| Compound | Space group | Case | Functional | Result | observed |
|---|---|---|---|---|---|
| Pt2Pb3 | No. 164 | - | DFT-HSE06 | bulk modulus 77 GPa | - |
| bcc Fe | Im-3m | spins up-up-down | DFT (LDA) | net moment 0.68 μB/atom | Fe (Im-3m): saturation moment per atom = 2.216 μB (extrapolated to 0 K) |